Simulation summary

r²SCAN+rVV10 run on HgZnTe₂ (I4̄2d), neutral V_Zn, Zn-rich finished: unrelaxed formation energy = 2.45 eV, change of net moment = 0.0 μB
DFT (r2SCAN) run on silicon carbide (P6₃mc), neutral V_C, Wyckoff position 2b at (1/3, 2/3, 0.36), in the C-rich limit (remark: may be in an excited spin state) finished: unrelaxed formation energy = 5.18 eV
DFT (r2SCAN) run on Sc₃GaC (Pm3̄m), neutral V_C, C-rich finished: unrelaxed formation energy = 2.44 eV, change of net moment = 0.0 μB
DFT (r2SCAN) run on double perovskite Ba₂HoRuO₆, neutral V_Ho, Ho-rich finished: unrelaxed formation energy = 13.17 eV
DFT (r2SCAN) run on Sc₇SiS₅ (Cmcm), neutral V_S, 4a site (0, 0, 0), S-rich conditions finished: unrelaxed formation energy = 4.36 eV, change of net moment = 0.0 μB
DFT (r2SCAN) run on Sr₂InTaO₆ (C2/m), neutral V_O, under O-rich conditions, 8j site with fractional coordinates 0.04, 0.26, 0.3 finished: unrelaxed formation energy = 6.22 eV, change of net moment = 0.0 μB
DFT (r2SCAN) run on Hf₄CuP (P4/mcc), neutral V_Cu, Cu-rich finished: unrelaxed formation energy = 1.48 eV, change of net moment = 0.0 μB
DFT (r2SCAN) run on Sc₃Rh₅B₂ (P4/mbm), neutral V_B, B-rich finished: unrelaxed formation energy = 1.85 eV, change of net moment = 0.0 μB
DFT (r2SCAN) run on ZnS (P3m1), neutral S vacancy, site 1c at 2/3 1/3 0.38, S-rich finished: unrelaxed formation energy = 4.60 eV, change of net moment = 0.0 μB
DFT (r2SCAN) run on Ti₂Co₂In (Cmmm), neutral V_In, In-rich finished: unrelaxed formation energy = 2.54 eV, change of net moment = 0.3 μB
DFT (r2SCAN) run on stannite copper manganese tin selenide, neutral V_Cu, Cu-rich finished: unrelaxed formation energy = 0.52 eV
DFT (r2SCAN) run on α-Ta5Si3 (I4/mcm), neutral Si vacancy, site 8h at 0.37 0.87 0, Si-rich finished: unrelaxed formation energy = 2.57 eV, change of net moment = 0.0 μB
DFT (r2SCAN) run on MoAlB MAB phase (Cmcm), neutral Mo vacancy, Mo-rich finished: unrelaxed formation energy = 3.28 eV, change of net moment = 0.0 μB
DFT (r2SCAN) run on orthorhombic indium tungstate, neutral V_O, Wyckoff position 8d at (0.14, 0.08, 0.9), in the O-rich limit finished: unrelaxed formation energy = 5.54 eV, change of net moment = 0.0 μB
r²SCAN+rVV10 run on Sb₂AsSe₂ (C2/m), neutral V_Sb, 4i, frac. coords. 0.29 0 0.84, μ_Sb at the Sb-rich limit (remark: ends as Se on Sb's site beside a vacancy of Se) finished: unrelaxed formation energy = 2.52 eV
DFT (r2SCAN) run on A15 Mo₃Ge (Pm3̄n), neutral V_Mo, Mo-rich finished: unrelaxed formation energy = 2.31 eV, change of net moment = 0.0 μB